Calculated properties

[PBE] NiZnSn2 intermetallic (P-3m1), -2% biaxial strain in the (0001) plane (remark: doubtful): energy relative to the unstrained structure = 7.941 meV/atom
[PBE] indium gallium aluminum antimonide InGa2Al3Sb6 (P31m), -1.2% uniaxial strain along [0001]: energy relative to the unstrained structure = 1.433 meV/atom, uniaxial stress σ (positive in tension) = -1.114 GPa
[PET-MAD-S 1.6 (machine-learned potential)] PbCsBrCl2 perovskite (P4/mmm), +2.25% uniaxial strain along [001]: energy relative to the unstrained structure = 2.686 meV/atom, uniaxial stress σ (positive in tension) = 0.975 GPa
[MACE-MPA-0 (machine-learned potential)] calcium chloride CaCl2, isolated sheet, +2.4% biaxial strain in its plane: energy relative to the unstrained structure = 5.044 meV/atom, average in-plane stress σ_2D (+ tensile, − compressive) = 0.643 N/m
[GFN1-xTB (tight binding)] GeSi11 (Cm), -0.8% biaxial strain in the (001) plane: energy relative to the unstrained structure = 1.262 meV/atom, direction-averaged in-plane stress σ_ip (positive for tension) = -1.170 GPa
[PET-OMat-S (machine-learned potential)] MnP-type NiSi (Pnma), -0.8% biaxial strain in the (001) plane (remark: doubtful: it relaxed to a cell whose proportions differ from the given one's by over 8%): energy relative to the unstrained structure = 1.282 meV/atom, direction-averaged in-plane stress σ_ip (positive for tension) = -2.160 GPa
[PET-OMAD-S (machine-learned potential)] ordered ZnS0.5Te0.5 (P-4m2), -1.5% biaxial strain in the (110) plane: energy relative to the unstrained structure = 2.592 meV/atom, direction-averaged in-plane stress σ_ip (positive for tension) = -1.191 GPa
[MACE-MPA-0 (machine-learned potential)] beryllium yttrium niobium silicide Be2YNbSi2 (P-3m1), +1% biaxial strain in the (0001) plane: energy relative to the unstrained structure = 2.550 meV/atom, direction-averaged in-plane stress σ_ip (positive for tension) = 2.693 GPa
[r2SCAN] HfSeO, isolated sheet, +2% biaxial strain in its plane: energy relative to the unstrained structure = 13.10 meV/atom, average in-plane stress σ_2D (+ tensile, − compressive) = 3.054 N/m
[MACE-MPA-0 (machine-learned potential)] Ga3AlAsSb3 (P3m1), +2% biaxial strain in the (10-10) plane, other dimensions held: energy relative to the unstrained structure = 8.365 meV/atom, direction-averaged in-plane stress σ_ip (positive for tension) = 2.251 GPa
[PET-MAD-S 1.6 (machine-learned potential)] ordered In0.25Ga0.5Al0.25As (Pm), +0.8% uniaxial strain along [010]: energy relative to the unstrained structure = 0.491 meV/atom, uniaxial stress σ (positive in tension) = 0.775 GPa
[LAK] ordered ZnS0.5Se0.5 (P-4m2), +0.75% biaxial strain in the (001) plane (remark: doubtful: the cell isn't fully relaxed): energy relative to the unstrained structure = 0.767 meV/atom, direction-averaged in-plane stress σ_ip (positive for tension) = 0.633 GPa
[rev-vdW-DF2] SnHfS2Se2 (P3m1), +2% biaxial strain in the (0001) plane: energy relative to the unstrained structure = 7.859 meV/atom, direction-averaged in-plane stress σ_ip (positive for tension) = 2.580 GPa
[MACE-MPA-0+D3(BJ) (machine-learned potential)] ZrHfPbBaO6 (Pmmm), +1% uniaxial strain along [010]: energy relative to the unstrained structure = 0.963 meV/atom, uniaxial stress σ (positive in tension) = 2.095 GPa
[PET-MAD-S 1.6 (machine-learned potential)] argutite (GeO2), +1.6% uniaxial strain along [100], other dimensions held: energy relative to the unstrained structure = 2.281 meV/atom, uniaxial stress σ (positive in tension) = 4.815 GPa
[MACE-MPA-0 (machine-learned potential)] cobalt nickel silicide CoNi3Si8 (C2/m), +1.2% shear strain between [010] and [100]: energy relative to the unstrained structure = 0.285 meV/atom, tangential stress = 0.572 GPa
[PBEsol] CSi9 (I-4), +4.5% shear strain between [100] and [001]: energy relative to the unstrained structure = 9.881 meV/atom, tangential stress = 4.001 GPa
[PET-OMAD-S (machine-learned potential)] ordered Ta0.5Nb0.5N (P-3m1), +1.2% biaxial strain in the (0001) plane: energy relative to the unstrained structure = 5.317 meV/atom, direction-averaged in-plane stress σ_ip (positive for tension) = 6.629 GPa
[PET-OMAD-S (machine-learned potential)] CdLi2SiTe4 (I-4), +4.5% shear strain between [100] and [001]: energy relative to the unstrained structure = 2.906 meV/atom, tangential stress = 0.650 GPa
[RPBE] Al2NP (P3m1), -1.2% biaxial strain in the (0001) plane: energy relative to the unstrained structure = 3.333 meV/atom, direction-averaged in-plane stress σ_ip (positive for tension) = -2.798 GPa
[PET-OMAD-S (machine-learned potential)] Cd3ZnSSe3 (Cm), +1% biaxial strain in the (001) plane: energy relative to the unstrained structure = 1.079 meV/atom, direction-averaged in-plane stress σ_ip (positive for tension) = 0.681 GPa
[GFN1-xTB (tight binding)] gallium aluminum nitride Ga6AlN7 (C2/m), +0.5% biaxial strain in the (100) plane (remark: doubtful: it relaxed to a cell whose proportions differ from the given one's by over 8%): energy relative to the unstrained structure = 0.348 meV/atom, direction-averaged in-plane stress σ_ip (positive for tension) = 0.942 GPa
[PBEsol] potassium tantalum oxide K3TaO8 (I-42m), -1.5% biaxial strain in the (001) plane: energy relative to the unstrained structure = 2.237 meV/atom, direction-averaged in-plane stress σ_ip (positive for tension) = -1.644 GPa
[PET-OMat-S (machine-learned potential)] hafnium zirconium nitride Hf6ZrN7 (C2/m), +2.4% biaxial strain in the (001) plane: energy relative to the unstrained structure = 18.91 meV/atom, direction-averaged in-plane stress σ_ip (positive for tension) = 10.47 GPa